Calculated properties

With r²SCAN+rVV10, we obtain for RbScAu2Sb2 [P-3m1] an unscreened Drude plasma energy of 2.49 eV, a smallest eigenvalue of the unscreened plasma frequency tensor of 0.36 eV, a first (lowest) plasmon energy of 11.34 eV, a solar absorptance at zero transmittance of 59 %, a visible transmittance T_vis at a film thickness of 10 nm of 28 % and a hyperbolic spectral bandwidth Δ(ħω) of 0.08 eV.
With DFT-r2SCAN, we obtain for tetragonal Tc3P [No. 121] an unscreened Drude plasma energy of 1.89 eV, a smallest eigenvalue of the unscreened plasma frequency tensor of 1.74 eV, a solar absorptance at zero transmittance of 35 %, a visible transmittance T_vis at a film thickness of 10 nm of 11 %, a hyperbolic spectral bandwidth Δ(ħω) of 0.00 eV and a mean interband ε″ (800–2500 nm) of 71.
Calculations on rhombohedral AcThPt2 [No. 166] with DFT-r2SCAN yield an unscreened Drude plasma energy of 4.91 eV, a first (lowest) plasmon energy of 2.87 eV, an optical transparency window width ΔE above the plasmon of 0.00 eV, a −ε′/ε″ (633 nm) of 0.13, a solar absorptance at zero transmittance of 39 % and a visible transmittance T_vis at a film thickness of 10 nm of 17 %.
With DFT-r2SCAN, we obtain for B2 TaW an unscreened Drude plasma energy of 8.06 eV, a −ε′/ε″ (633 nm) of 0.22, a solar absorptance at zero transmittance of 36 %, a visible transmittance T_vis at a film thickness of 10 nm of 29 % and a mean interband ε″ (800–2500 nm) of 19.
Calculations on Y4AuBiSe2 [P2/m] with r²SCAN+rVV10 yield an unscreened Drude plasma energy of 2.75 eV, a smallest eigenvalue of the unscreened plasma frequency tensor of 2.34 eV, a first (lowest) plasmon energy of 15.13 eV, a solar absorptance at zero transmittance of 57 %, a visible transmittance T_vis at a film thickness of 10 nm of 48 % and a hyperbolic spectral bandwidth Δ(ħω) of 0.00 eV.
Calculations on CsCl-type LiHg [Pm-3m] with DFT-r2SCAN yield an unscreened Drude plasma energy of 8.39 eV, a first (lowest) plasmon energy of 5.92 eV, a −ε′/ε″ (633 nm) of 0.99, a solar absorptance at zero transmittance of 19 %, a visible transmittance T_vis at a film thickness of 10 nm of 24 % and a mean interband ε″ (800–2500 nm) of 13.
With DFT-r2SCAN, we obtain for orthorhombic ScRhSn2 [No. 63] an unscreened Drude plasma energy of 3.62 eV, a smallest eigenvalue of the unscreened plasma frequency tensor of 3.12 eV, a first (lowest) plasmon energy of 14.84 eV, a solar absorptance at zero transmittance of 47 %, a visible transmittance T_vis at a film thickness of 10 nm of 26 % and a hyperbolic spectral bandwidth Δ(ħω) of 0.00 eV.
Calculations on orthorhombic MgAg6In [No. 38] with DFT-r2SCAN yield an unscreened Drude plasma energy of 7.34 eV, a smallest eigenvalue of the unscreened plasma frequency tensor of 6.65 eV, a first (lowest) plasmon energy of 7.68 eV, a −ε′/ε″ (633 nm) of 2.8, a solar absorptance at zero transmittance of 15 % and a visible transmittance T_vis at a film thickness of 10 nm of 39 %.
With DFT-r2SCAN, we obtain for trigonal MgPd6Cu2 [No. 164] an unscreened Drude plasma energy of 4.16 eV, a smallest eigenvalue of the unscreened plasma frequency tensor of 3.68 eV, a first (lowest) plasmon energy of 7.31 eV, a −ε′/ε″ (633 nm) of 0.58, a solar absorptance at zero transmittance of 34 % and a visible transmittance T_vis at a film thickness of 10 nm of 28 %.
Calculations on orthorhombic La5RhZn2 [No. 55] with DFT-r2SCAN yield an unscreened Drude plasma energy of 2.11 eV, a smallest eigenvalue of the unscreened plasma frequency tensor of 1.69 eV, a first (lowest) plasmon energy of 11.18 eV, a −ε′/ε″ (633 nm) of 0.31, a solar absorptance at zero transmittance of 39 % and a visible transmittance T_vis at a film thickness of 10 nm of 24 %.
Calculations on orthorhombic Y6Ag5Sn [No. 71] with DFT-r2SCAN yield an unscreened Drude plasma energy of 3.01 eV, a smallest eigenvalue of the unscreened plasma frequency tensor of 2.57 eV, a first (lowest) plasmon energy of 11.53 eV, a −ε′/ε″ (633 nm) of 0.12, a solar absorptance at zero transmittance of 46 % and a visible transmittance T_vis at a film thickness of 10 nm of 41 %.
With DFT-r2SCAN, we obtain for Hf2ZrC3 [Pnma] an unscreened Drude plasma energy of 3.43 eV, a first (lowest) plasmon energy of 16.27 eV, a solar absorptance at zero transmittance of 52 %, a visible transmittance T_vis at a film thickness of 10 nm of 33 %, a hyperbolic spectral bandwidth Δ(ħω) of 0.00 eV and a mean interband ε″ (800–2500 nm) of 24.
With DFT-r2SCAN, we obtain for VCuAl2 [P4/mmm] an unscreened Drude plasma energy of 3.49 eV, a smallest eigenvalue of the unscreened plasma frequency tensor of 3.10 eV, a first (lowest) plasmon energy of 17.77 eV, a solar absorptance at zero transmittance of 49 %, a visible transmittance T_vis at a film thickness of 10 nm of 26 % and a hyperbolic spectral bandwidth Δ(ħω) of 0.00 eV.
With DFT-r2SCAN, we obtain for tetragonal Nb5VSb2 [No. 115] an unscreened Drude plasma energy of 2.25 eV, a smallest eigenvalue of the unscreened plasma frequency tensor of 2.14 eV, a first (lowest) plasmon energy of 20.10 eV, a solar absorptance at zero transmittance of 39 %, a visible transmittance T_vis at a film thickness of 10 nm of 15 % and a hyperbolic spectral bandwidth Δ(ħω) of 0.00 eV.
Calculations on tetragonal NbNiGe [No. 139] with DFT-r2SCAN yield an unscreened Drude plasma energy of 2.56 eV, a smallest eigenvalue of the unscreened plasma frequency tensor of 2.29 eV, a first (lowest) plasmon energy of 19.85 eV, a solar absorptance at zero transmittance of 45 %, a visible transmittance T_vis at a film thickness of 10 nm of 18 % and a hyperbolic spectral bandwidth Δ(ħω) of 0.00 eV.
Calculations on Pd5InGe [P4/mmm] with DFT-r2SCAN yield an unscreened Drude plasma energy of 5.30 eV, a smallest eigenvalue of the unscreened plasma frequency tensor of 5.19 eV, a −ε′/ε″ (633 nm) of 0.41, a solar absorptance at zero transmittance of 37 %, a visible transmittance T_vis at a film thickness of 10 nm of 22 % and a hyperbolic spectral bandwidth Δ(ħω) of 0.00 eV.
With DFT-r2SCAN, we obtain for tetragonal NbBe12 [No. 139] an unscreened Drude plasma energy of 4.76 eV, a smallest eigenvalue of the unscreened plasma frequency tensor of 4.26 eV, a first (lowest) plasmon energy of 19.87 eV, a −ε′/ε″ (633 nm) of 0.01, a solar absorptance at zero transmittance of 44 % and a visible transmittance T_vis at a film thickness of 10 nm of 27 %.
With DFT-r2SCAN, we obtain for SrPd2AsP [I4mm] an unscreened Drude plasma energy of 4.83 eV, a smallest eigenvalue of the unscreened plasma frequency tensor of 4.35 eV, a first (lowest) plasmon energy of 13.88 eV, a solar absorptance at zero transmittance of 49 %, a visible transmittance T_vis at a film thickness of 10 nm of 42 % and a hyperbolic spectral bandwidth Δ(ħω) of 0.00 eV.
Calculations on tetragonal HfPtAu [No. 129] with DFT-r2SCAN yield an unscreened Drude plasma energy of 4.43 eV, a smallest eigenvalue of the unscreened plasma frequency tensor of 3.61 eV, a first (lowest) plasmon energy of 11.68 eV, a solar absorptance at zero transmittance of 55 %, a visible transmittance T_vis at a film thickness of 10 nm of 30 % and a hyperbolic spectral bandwidth Δ(ħω) of 0.00 eV.
Calculations on monoclinic Sm2Mo2C3 [No. 12] with DFT-r2SCAN yield an unscreened Drude plasma energy of 2.56 eV, a smallest eigenvalue of the unscreened plasma frequency tensor of 2.26 eV, a first (lowest) plasmon energy of 13.38 eV, a solar absorptance at zero transmittance of 53 %, a visible transmittance T_vis at a film thickness of 10 nm of 32 % and a hyperbolic spectral bandwidth Δ(ħω) of 0.00 eV.
Calculations on tetragonal Mn2Ni2IrPtAl2 [No. 115] with DFT-r2SCAN yield an unscreened Drude plasma energy of 5.59 eV, a smallest eigenvalue of the unscreened plasma frequency tensor of 5.51 eV, a first (lowest) plasmon energy of 18.00 eV, a −ε′/ε″ (633 nm) of 0.03, a solar absorptance at zero transmittance of 42 % and a visible transmittance T_vis at a film thickness of 10 nm of 33 %.
With DFT-r2SCAN, we obtain for hexagonal SrMg6Ga4 [No. 187] an unscreened Drude plasma energy of 3.98 eV, a smallest eigenvalue of the unscreened plasma frequency tensor of 3.70 eV, a first (lowest) plasmon energy of 12.21 eV, a −ε′/ε″ (633 nm) of 0.14, a solar absorptance at zero transmittance of 32 % and a visible transmittance T_vis at a film thickness of 10 nm of 12 %.
Calculations on monoclinic La6Ge2SbSe3 [No. 12] with r²SCAN+rVV10 yield an unscreened Drude plasma energy of 2.70 eV, a smallest eigenvalue of the unscreened plasma frequency tensor of 2.59 eV, a first (lowest) plasmon energy of 11.73 eV, a solar absorptance at zero transmittance of 66 %, a visible transmittance T_vis at a film thickness of 10 nm of 48 % and a hyperbolic spectral bandwidth Δ(ħω) of 0.00 eV.
With DFT-r2SCAN, we obtain for trigonal Zr8Ge2C3N3 [No. 164] an unscreened Drude plasma energy of 3.63 eV, a smallest eigenvalue of the unscreened plasma frequency tensor of 2.72 eV, a first (lowest) plasmon energy of 15.83 eV, a −ε′/ε″ (633 nm) of 0.21, a solar absorptance at zero transmittance of 40 % and a visible transmittance T_vis at a film thickness of 10 nm of 24 %.